Within HSE06, Al on Si's site in amorphous HfSiO4 (remark: this method failed its lab check; a learned potential made the glass) is found to have a SD of the (0/-1) level above EV over sites of 0.37 eV.

The point defect H_{O} in amorphous WO₃ was studied in HSE06 (remark: this method failed its lab check; a learned potential made the glass), where its SD of the (+1/0) level above EV over sites equals 0.14 eV.

Within HSE06, Rh on Ge's site in amorphous GeO2 (remark: this method failed its lab check; a learned potential made the glass) is found to have a SD of the (+1/0) level above EV over sites of 0.19 eV and a SD of the (0/-1) level above EV over sites of 0.21 eV.

Within HSE06, the point defect Se_{Ta} in amorphous Ta₂O₅ (remark: this method failed its lab check; a learned potential made the glass) is found to have a SD of the (+1/0) level above EV over sites of 0.47 eV, a SD of the (0/-1) level above EV over sites of 0.27 eV and a SD of the (+1/-1) level above EV over sites of 0.29 eV.

Within HSE06, the point defect Y_{Sn} in amorphous ZnSnO₃ (remark: this method failed its lab check; a learned potential made the glass) is found to have a SD of the (0/-1) level above EV over sites of 0.13 eV.

Within HSE06, the point defect Naᵢ in amorphous Al₃NO₃ (remark: this method failed its lab check in oxides; a learned potential made the glass; the carrier often lies away from the defect) is found to have a SD of the (+1/0) level above EV over sites of 0.41 eV.

Within HSE06, the point defect Lu_{Si} in amorphous SiN₁.₃₃₃ (remark: this method failed its lab check in oxides; a learned potential made the glass; the carrier often lies away from the defect) is found to have a SD of the (0/-1) level above EV over sites of 0.37 eV.

Within HSE06, interstitial K in amorphous TiO2 (remark: this method failed its lab check; a learned potential made the glass; the carrier often lies away from the defect) is found to have a SD of the (+1/0) level above EV over sites of 0.06 eV.

The point defect As_{Si} in amorphous ZrSiO₄ was studied in HSE06 (remark: this method failed its lab check; a learned potential made the glass), where its SD of the (+1/0) level above EV over sites equals 0.30 eV, its SD of the (0/-1) level above EV over sites equals 0.33 eV and its SD of the (+1/-1) level above EV over sites equals 0.26 eV.

Electrons trapped by the film itself in amorphous ZrO₂ was studied in HSE06 (remark: this method failed its lab check; a learned potential made the glass), where its SD of the (0/-1) level above EV over sites equals 0.12 eV, its SD of the (-1/-2) level above EV over sites equals 0.10 eV and its SD of the (0/-2) level above EV over sites equals 0.09 eV.

Within HSE06, Sn on In's site in amorphous InGaZnO4 (remark: this method failed its lab check; a learned potential made the glass; often metastable) is found to have a SD of the (+1/-1) level above EV over sites of 0.20 eV.